DFT results

DD-PBE0 on HSE06 geometries gives N substituting for C adjacent to Mg substituting for Si in 4H-silicon carbide (#186) (polytype 4H, defect charge +1, total spin 1, occupying hexagonal carbon and quasicubic silicon lattice sites, point group close to Cs) (remark: such values missed their lab check; not corrected for spin contamination) a ZFS parameter D (spin-spin only) of 1370 MHz and an absolute value of the rhombic ZFS parameter E (spin-spin part) of 159 MHz.